First-principles data

diamond cubic Si (Fd-3m), Si_i, charge +1, spin 1/2, about C3v symmetry, nucleus: Si with 5 Si at 2.35 to 2.52 Å, 2.52 Å from the atom with the most spin, mean of 3 alike | PBEsol on HSE06 geometries (remark: this charge is never the stable one) | integrated spin magnetization in the atom's Voronoi volume 0.030 electrons